Calculations on ErPtSb (F-43m) with r2SCAN+rVV10 yield an energy given off on taking up N2 of 2.50 eV per molecule.

Calculations on AlRuO$_{4}$ (I4$_{1}$md) (transition: Néel) with r2SCAN fit to orders, Monte Carlo yield a Néel temperature by the fit to orders of 192 K.

Calculations on Y$_{3}$RhAl$_{5}$ (P$\bar{6}$2m) with r²SCAN yield a density of 4.54 g/cm³, an energy above competing phases of 1 meV/atom, a cohesive energy of 4.69 eV/atom and a states at Fermi level of 0.35 per eV per atom.

With r²SCAN, we obtain for Y$_{6}$NiTl$_{2}$ (Immm) a formation energy of -0.34 eV per atom.